At the LDA level, a 2D form of monoclinic NbMo2S5Se [Cm, monoclinic] (thickness of 2 layers) shows a mean density of states in a window of roughly ±0.2 eV centred on EF of 0.345 states/eV per atom.

At the HSE06 level, tetragonal Ca3AgIn2 (110) [P4/mmm, tetragonal] (10.5 Å slab) (remark: doubtful) shows a mean density of states in a window of roughly ±0.2 eV centred on EF of 0.367 states/eV per atom.

According to TM, a (010) thin film of Mg3In2Ga (thickness ≈ 14 Å, indexed as {110} in the underlying tetragonal cell, Pb substituted for the outermost Ga) (remark: doubtful) has a mean density of states in a window of roughly ±0.2 eV centred on EF of 0.459 states/eV per atom.

According to r2SCAN+SOC, tetragonal Sc2Au3Ag (110) [P4mm, tetragonal] (9.9 Å slab) has a mean density of states in a window of roughly ±0.2 eV centred on EF of 0.527 states/eV per atom.

According to r2SCAN, tetragonal BaAg3In [I4mm, tetragonal] has a mean density of states in a window of roughly ±0.2 eV centred on EF of 0.442 states/eV per atom.

At the r2SCAN+SOC level, tetragonal MgSc2Ir [P4/mmm, tetragonal] shows a mean density of states in a window of roughly ±0.2 eV centred on EF of 0.548 states/eV per atom.

According to HSE06, a (110) film of Mg3RhCu2 (about 9 Å thick) (remark: doubtful) has a mean density of states in a window of roughly ±0.2 eV centred on EF of 0.508 states/eV per atom.

At the HSE06 level, tetragonal TiVGe (001) [I4/mmm, tetragonal] (6.9 Å slab) shows a mean density of states in a window of roughly ±0.2 eV centred on EF of 0.570 states/eV per atom.

At the HSE06 level, tetragonal CoPd4Al5 (110) [P4/mmm, tetragonal] (6.3 Å slab) shows a mean density of states in a window of roughly ±0.2 eV centred on EF of 0.300 states/eV per atom, a spin polarisation in the vicinity of the Fermi level of 0.40 % and a largest on-site spin moment of 1.639 μ_B.

According to PBEsol, tetragonal Y2ScRh3 [P4/mmm, tetragonal] (remark: doubtful) has a mean density of states in a window of roughly ±0.2 eV centred on EF of 0.388 states/eV per atom.

According to HSE06, orthorhombic Nb8Ge (100) [Fmmm, orthorhombic] (9.2 Å slab) has a mean density of states in a window of roughly ±0.2 eV centred on EF of 0.850 states/eV per atom.

At the HSE06 level, tetragonal Ta2WB2 (100) [P4/mbm, tetragonal] (9.1 Å slab) shows a mean density of states in a window of roughly ±0.2 eV centred on EF of 0.340 states/eV per atom.

According to r2SCAN, a (110) thin film of Ti3W2Zn (thickness: approx. 9 Å) has a mean density of states in a window of roughly ±0.2 eV centred on EF of 1.218 states/eV per atom.

At the PBEsol+D3(BJ) level, hexagonal In2PAs (11-20) [P-6m2, hexagonal] (3.9 Å slab) (remark: doubtful) shows a mean density of states in a window of roughly ±0.2 eV centred on EF of 0.374 states/eV per atom.

At the PBEsol level, a (001) thin film of NiAu2 (thickness: approx. 13 Å) shows a mean density of states in a window of roughly ±0.2 eV centred on EF of 0.898 states/eV per atom, a spin polarisation in the vicinity of the Fermi level of -40.90 % and a largest on-site spin moment of 0.324 μ_B.

At the HSE12s level, the (110) surface of PdNi2Sn4 [C2/m] (11.6 Å film) shows a mean density of states in a window of roughly ±0.2 eV centred on EF of 0.460 states/eV per atom.

At the r2SCAN level, tetragonal RuCo2Cu (100) [I-4m2, tetragonal] (3.5 Å slab) shows a mean density of states in a window of roughly ±0.2 eV centred on EF of 0.748 states/eV per atom, a spin polarisation in the vicinity of the Fermi level of -43.22 % and a largest on-site spin moment of 2.155 μ_B.

At the TM level, hexagonal Ti3Co2Al3 [P-62m, hexagonal] shows a mean density of states in a window of roughly ±0.2 eV centred on EF of 0.468 states/eV per atom.

At the SCAN+rVV10 level, the (11-20) surface of Ta3Se4 [P63/m] (10.0 Å film) shows a mean density of states in a window of roughly ±0.2 eV centred on EF of 0.462 states/eV per atom.

According to HSE06, tetragonal ScMnPt2 (100) [I4/mmm, tetragonal] (6.1 Å slab) has a mean density of states in a window of roughly ±0.2 eV centred on EF of 0.403 states/eV per atom, a spin polarisation in the vicinity of the Fermi level of -11.40 % and a largest on-site spin moment of 4.629 μ_B.

At the r2SCAN level, cubic YRuRhSn (110) [F-43m, cubic] (9.2 Å slab) shows a mean density of states in a window of roughly ±0.2 eV centred on EF of 0.552 states/eV per atom.

At the HISS level, trigonal Sc3Ir2Co (10-10) [P-3m1, trigonal] (11.6 Å slab) shows a mean density of states in a window of roughly ±0.2 eV centred on EF of 0.277 states/eV per atom, a spin polarisation in the vicinity of the Fermi level of 30.09 % and a largest on-site spin moment of 1.753 μ_B.

At the PBEsol level, orthorhombic TiPtGe2 (010) [Pmc2_1, orthorhombic] (6.4 Å slab) shows a mean density of states in a window of roughly ±0.2 eV centred on EF of 0.695 states/eV per atom.

At the PBEsol level, LaRuIrGa2 [I-4m2] shows a mean density of states in a window of roughly ±0.2 eV centred on EF of 0.436 states/eV per atom.

According to r2SCAN+SOC, the (110) surface of Ti4TaRu5 [P4/mmm] (4.3 Å film) (remark: doubtful) has a mean density of states in a window of roughly ±0.2 eV centred on EF of 0.618 states/eV per atom.

According to r2SCAN, tetragonal FeSi2 (001) [P4/mmm, tetragonal] (15.3 Å slab) has a mean density of states in a window of roughly ±0.2 eV centred on EF of 0.403 states/eV per atom.

At the r2SCAN+rVV10 level, tetragonal LaNiGeN (100) [P4/nmm, tetragonal] (5.7 Å slab) shows a mean density of states in a window of roughly ±0.2 eV centred on EF of 0.473 states/eV per atom.

At the r2SCAN level, rhombohedral Sc4Pt2Ag (0001) [R-3m, rhombohedral] (22.2 Å slab) shows a mean density of states in a window of roughly ±0.2 eV centred on EF of 0.691 states/eV per atom.

At the r2SCAN level, rhombohedral CaRuO3 [R-3c, rhombohedral] shows a mean density of states in a window of roughly ±0.2 eV centred on EF of 0.296 states/eV per atom and a spin polarisation in the vicinity of the Fermi level of -99.93 %.

At the r2SCAN+SOC level, orthorhombic RhPt2B (100) [Pmmn, orthorhombic] (5.6 Å slab) (remark: doubtful: the cells may differ in a second way, such as a distortion that only some of them made, so their differences needn't come from the stated change) shows a mean density of states in a window of roughly ±0.2 eV centred on EF of 0.775 states/eV per atom.

At the PBEsol level, tetragonal MoCr4 [I4/m, tetragonal] shows a mean density of states in a window of roughly ±0.2 eV centred on EF of 0.729 states/eV per atom.

At the PBEsol level, a (110) thin film of Ca5PdAu4 (thickness ≈ 8 Å, Cu substituted for the outermost Au) shows a mean density of states in a window of roughly ±0.2 eV centred on EF of 0.560 states/eV per atom.